DFT results

Compound; Theory; Remark; Result
amorphous Zn77Ge13W10 oxide; r²SCAN+rVV10; a learned potential made the glass; "harmonic heat capacity (100 K) 0.217 J/(g K); harmonic heat capacity (150 K) 0.304 J/(g K); harmonic heat capacity (200 K) 0.369 J/(g K); harmonic heat capacity (250 K) 0.417 J/(g K); harmonic heat capacity (300 K) 0.453 J/(g K); harmonic heat capacity (400 K) 0.499 J/(g K)"
amorphous Ta48Ti31Ni21; DFT-r2SCAN; a learned potential made the glass; "harmonic heat capacity (500 K) 0.214 J/(g K); harmonic heat capacity (600 K) 0.216 J/(g K)"